DFT results

[HISS] NaInSnF6 (space group P312): conduction-band effective mass = 0.61 m_e